DFT results

## Mg2Ge2As3P (C2)
HSE06 hybrid DFT results
formation energy: -0.35 eV/atom

## Nd3Au3Sb4 (I-43d, No. 220)
HSE06+D3 results
remark: 4f moments left out
net magnetic moment: 0.00 μB/atom

## Ga4SiS4 (Pa-3, No. 205), (210)-oriented surface
r2SCAN meta-GGA results
surface energy: 0.76 J/m2

## Ra2BiFeS5 (Pnma, No. 62), neutral missing bismuth atom, Bi-rich
r2SCAN+rVV10 results
formation energy: 2.93 eV

## Mn3Pt7 (C2/m, No. 12), (510)-oriented surface
RPBE results
adsorption energy of H by RPBE: -0.367 eV
adsorption energy of CO by RPBE: -1.39 eV
adsorption energy of H less that of CO by RPBE: 1.02 eV

## cubic diamond (carbon), substitutional iron dopant
r2SCAN, against HSE06's band edges results
defect's donor level, below the conduction-band bottom: 4.80 eV
defect's acceptor level, above the valence-band top: 4.20 eV
defect's deepest level, from the nearer band edge: 1.10 eV

## CaZrV2O8 (I-4m2, No. 119)
r2SCAN, of the electrons alone, at long wavelengths results
birefringence: 0.225
refractive index: 2.096

## NbSiAs (P4/nmm, No. 129)
r2SCAN meta-GGA results
elongation of the equilibrium shape: 1
flatness of the equilibrium shape: 1.79
share of the equilibrium shape on its main form of face: 37.5 %
mean surface energy of the equilibrium shape: 1.44 J/m²
formation energy of a 5 nm particle: -0.446 eV per atom
sphericity of the equilibrium shape: 0.88

## dirhodium trisulfide (Rh2S3) (Pbcn, No. 60)
r2SCAN meta-GGA results
bulk modulus: 161 GPa

## LaNi4B (P6/mmm, No. 191)
r2SCAN meta-GGA results
net magnetic moment: 0.00 μB/atom

## Hf2NbTe2 (I4/mmm, No. 139)
r2SCAN+rVV10 results
surface energy of the lowest termination of the easiest face: 0.24 J/m²
work function of the lowest termination of the easiest face: 4.00 eV

## 1T-TaTe2 (P-3m1)
r2SCAN+D4 results
density: 8.69 g/cm³
energy above competing phases: 37 meV/atom
states at Fermi level: 0.60 per eV per atom
lab value: TaTe2 (C2/m): density = 9.4 g/cm³

## CdInPSe (R3m, No. 160)
r2SCAN meta-GGA results
density: 5.15 g/cm³
energy above competing phases: 19 meV/atom
cohesive energy: 2.90 eV/atom

## Mg2Si2As3P (C2, No. 5)
HSE06 hybrid DFT results
computed least direct gap: 1.83 eV

## Co16SiO3(CO3)15 (R32, No. 155)
r2SCAN+U results
formation energy: -1.55 eV/atom

## LiMgPdGa (F-43m, No. 216), (110)-oriented surface, slab: large
RPBE results
adsorption energy of OOH by RPBE: 1.987 eV

## YMoN2 (P2/c, No. 13)
r2SCAN meta-GGA results
volume: 12.1 Å³/atom

## ZrPt (Cmcm)
r2SCAN meta-GGA results
formation energy: -1.21 eV/atom
lab value: formation enthalpy = -190 kJ/mol

## SnO (Pmn21)
r2SCAN+rVV10 results
net magnetic moment: 0.00 μB/atom

## YRhO3 (Pnma, No. 62), neutral missing oxygen atom
HSE06 hybrid DFT results
change of the net moment by a vacancy: 0.00 μB

## hafnium titanate (HfTiO4) (P-1, No. 2), neutral missing titanium atom
r2SCAN meta-GGA results
change of the net moment by a vacancy: 0.00 μB

## K3AlTe3 (P21/c)
r2SCAN meta-GGA results
formation energy: -1.13 eV/atom

## Pb5Te7 (C2/m, No. 12), (31-1)-oriented surface
r2SCAN+rVV10 results
remark: perhaps lowered by a distortion
surface energy: 0.22 J/m2

## Ra2Pb(AsO4)2 (R-3m, No. 166)
r2SCAN meta-GGA results
bulk modulus: 75 GPa

## palladium diacetate (PdH6C4O4) (P2_1/m, No. 11), (100)-oriented surface
r2SCAN+rVV10 results
surface energy: 0.12 J/m2

## AgPN2 (I-42d)
HSE06 hybrid DFT results
computed band gap: 3.37 eV

## Zn5TeS4 (I-4m2)
r2SCAN+rVV10 results
formation energy: -0.85 eV/atom

## σ-Nb2Pt
r2SCAN meta-GGA results
formation energy: -0.54 eV/atom

## Hg4CdSe5 (I-4m2, No. 119)
r2SCAN+rVV10 results
density: 7.53 g/cm³
energy above competing phases: 22 meV/atom
cohesive energy: 2.11 eV/atom

## Ni2InSbO6 (R3)
r2SCAN+U results
shear modulus: 84 GPa
Young's modulus: 218 GPa

## Nb2PdTe6 (P-31m, No. 162)
r2SCAN+rVV10 results
remark: the magnetic order is undecided
net magnetic moment: 0.14 μB/atom

## Sb4S3 (R-3m)
r2SCAN+D4 results
bulk modulus: 32 GPa